orthorhombic cobalt ditelluride by DFT (r2SCAN) -> K<sub>0</sub> 75 GPa